{"formula": "Fe7Ge4", "sg": "R-3m", "xc": "DFT (r2SCAN)", "average volume per atom [Å³/atom]": 13.0}
{"formula": "Fe4Ni18AlB6", "sg": "Imm2", "xc": "DFT (r2SCAN)", "average volume per atom [Å³/atom]": 9.7}